Q: What does ωB97X-D3(BJ) give for gaseous GeCl2Br2 (name: dibromodichlorogermane)?
A: The Hirshfeld atomic charge of Ge is 0.37 e, the Hirshfeld partial charge on each chlorine atom is -0.11 e and the Hirshfeld partial charge on each bromine atom is -0.07 e.

Q: What does ωB97X-D3(BJ) give for gaseous Ge(O)H2 (name: dihydridooxogermanium)?
A: The Hirshfeld atomic charge of Ge is 0.52 e, the Hirshfeld atomic charge of O is -0.45 e and the Hirshfeld partial charge on each hydrogen atom is -0.03 e.

Task: estimate the ωB97X-D3(BJ) result for gaseous GeHI⁺ (doublet, cation of: iodogermylene).
Answer: Hirshfeld atomic charge of Ge 0.64 e, Hirshfeld atomic charge of H 0.05 e, Hirshfeld atomic charge of I 0.31 e, Hirshfeld spin population ρ_spin(Ge) 0.59, Hirshfeld spin population ρ_spin(H) 0.15 and Hirshfeld spin population ρ_spin(I) 0.26

Q: What does ωB97X-D3(BJ) give for gaseous Ge(SiCl3)Cl3⁺ (doublet, cation of: trichloro(trichlorosilyl)germane)?
A: The Hirshfeld atomic charge of Ge is 0.42 e, the Hirshfeld charge on the trichlorosilyl ligand is 0.53 e, the Hirshfeld charge per terminal Cl on the central Ge atom is 0.02 e, the Hirshfeld spin population ρ_spin(Ge) is 0.24, the Hirshfeld spin population on the trichlorosilyl ligand is 0.47 and the unpaired spin population on each terminal Cl of the central Ge from Hirshfeld analysis is 0.1.

Q: What does ωB97X-D3(BJ) give for gaseous Ge(vinyl)⁻ (triplet, anion of: vinylgermanium)?
A: The Hirshfeld atomic charge of Ge is -0.56 e, the Hirshfeld partial charge on the CH=CH2 group is -0.44 e, the Hirshfeld spin population ρ_spin(Ge) is 1.68 and the Hirshfeld spin population on the ethenyl ligand is 0.32.

Q: What does ωB97X-D3(BJ) give for gaseous GeMe (name: methylgermanium)?
A: The Hirshfeld atomic charge of Ge is 0.14 e, the net Hirshfeld charge on the Me ligand is -0.14 e, the Hirshfeld spin population ρ_spin(Ge) is 0.91 and the spin population on the CH₃ ligand from Hirshfeld analysis is 0.09.

Q: What does ωB97X-D3(BJ) give for gaseous GeHI2 (name: diiodogermyl radical)?
A: The Hirshfeld atomic charge of Ge is 0.20 e, the Hirshfeld atomic charge of H is -0.04 e, the Hirshfeld partial charge on each iodine atom is -0.08 e, the Hirshfeld spin population ρ_spin(Ge) is 0.60, the Hirshfeld spin population ρ_spin(H) is 0.08 and the Hirshfeld spin population per I atom is 0.16.

Q: What does ωB97X-D3(BJ) give for gaseous GeOF⁻ (singlet, anion of: fluorooxogermanium)?
A: The Hirshfeld atomic charge of Ge is 0.00 e, the Hirshfeld atomic charge of O is -0.61 e and the Hirshfeld atomic charge of F is -0.39 e.

Q: What does ωB97X-D3(BJ) give for gaseous Ge(NCO)4⁺ (doublet, cation of: tetrakis(isocyanato)germane)?
A: The Hirshfeld atomic charge of Ge is 0.74 e, the least positive Hirshfeld charge on one isocyanato ligand is -0.05 e, the most positive Hirshfeld charge on one isocyanato ligand is 0.18 e, the Hirshfeld spin population ρ_spin(Ge) is 0.01, the lowest Hirshfeld spin population on one isocyanato ligand is 0.00 and the highest Hirshfeld spin population on one isocyanato ligand is 0.50.

Q: What does ωB97X-D3(BJ) give for gaseous GeH(NH2)2 (name: diamidohydridogermanium)?
A: The Hirshfeld atomic charge of Ge is 0.28 e, the Hirshfeld partial charge on the terminal hydrogen bound to the central germanium is -0.06 e, the charge on each amido ligand (Hirshfeld) is -0.11 e, the Hirshfeld spin population ρ_spin(Ge) is 0.63, the Hirshfeld spin population on the terminal H atom bonded to the central Ge is 0.10 and the minimum Hirshfeld-partitioned net spin population of an NH₂ ligand is 0.12.

Task: estimate the ωB97X-D3(BJ) result for gaseous GeN (name: germanium mononitride).
Answer: Hirshfeld atomic charge of Ge 0.36 e, Hirshfeld atomic charge of N -0.36 e, Hirshfeld spin population ρ_spin(Ge) 0.15 and Hirshfeld spin population ρ_spin(N) 0.84

Q: What does ωB97X-D3(BJ) give for gaseous Ge(OH)(Me-amd)⁺ (doublet, cation of: (N,N'-dimethylacetamidinato)(hydroxo)germanium)?
A: The Hirshfeld atomic charge of Ge is 0.63 e, the q_Hirshfeld(OH) is -0.07 e, the Hirshfeld charge on the N,N'-dimethylacetamidinato ligand is 0.44 e, the Hirshfeld spin population ρ_spin(Ge) is 0.64, the sum of Hirshfeld spin populations on O and H of the hydroxo ligand is 0.15 and the Hirshfeld spin population on the N,N'-dimethylacetamidinato ligand is 0.20.

Task: estimate the ωB97X-D3(BJ) result for gaseous Ge(vinyl)2 (name: divinylgermanium).
Answer: Hirshfeld atomic charge of Ge 0.25 e and Hirshfeld charge on each vinyl ligand -0.12 e

Q: What does ωB97X-D3(BJ) give for gaseous GeH2(tBu) (name: (tert-butyl)dihydridogermanium)?
A: The Hirshfeld atomic charge of Ge is 0.19 e, the Hirshfeld charge per terminal H on the central Ge atom is -0.07 e, the q_Hirshfeld(tBu) is -0.05 e, the Hirshfeld spin population ρ_spin(Ge) is 0.78, the unpaired spin population on each terminal H of the central Ge from Hirshfeld analysis is 0.05 and the Hirshfeld spin population on the tert-butyl ligand is 0.12.